* Ca9Te2SeC9 [P-62m]: DD-RSH-CAM median of the optical transition energies 6.398 eV
* ordered RbAlSe0.5S1.5 [#1]: DFT (r2SCAN) median of the optical transition energies 7.572 eV, RbAlS2–RbAlSe2 mixing energy (C2/c endmembers as reference) 1.807 meV atom⁻¹
* ThTlAuSe3 [#63]: hybrid DFT (HSE06) median of the optical transition energies 4.782 eV
* Ba3PdO4 [I4/mmm]: DFT (r2SCAN) median of the optical transition energies 6.719 eV
* LiGaS2 [#122]: mBJ median of the optical transition energies 7.911 eV
* ordered Ag2Sn0.5Si0.5STe2 [#8]: MS-B86bl median of the optical transition energies 2.286 eV, Ag2SnSTe2–Ag2SiSTe2 mixing energy (Cmc21 endmembers as reference) -6.516 meV atom⁻¹
* cotunnite HfO2: r²SCAN+rVV10 median of the optical transition energies 9.476 eV
* AgZnGaS3 [#1]: DFT-PBEsol (remark: doubtful: it relaxed to a cell whose proportions differ from the given one's by over 8%) median of the optical transition energies 5.261 eV
* RhPS [P213]: hybrid DFT (HSE06) median of the optical transition energies 4.792 eV
* Cu2ZnGeSe4 [#42]: hybrid DFT (HSE06) median of the optical transition energies 4.811 eV
* ordered Ga0.25Al0.75P [#25], biaxially strained by -0.75% in the (100) plane ({110} in cubic notation): EV93 median of the optical transition energies 5.016 eV
* Sr2BiNbO6 [#146], neutral O monovacancy (4-fold site), 30 atoms/cell: DFT-PBEsol median of the optical transition energies 5.335 eV
* FeAl3 [#136]: mBJ median of the optical transition energies 2.779 eV
* Ag2GeS3 [#36]: DFT-PBEsol median of the optical transition energies 4.053 eV
* ScNbO4 [#30]: hybrid DFT (HSE06) median of the optical transition energies 8.729 eV
* cubic perovskite KTaO3, As on the Ta site, with 25% arsenic: revTPSS median of the optical transition energies 6.075 eV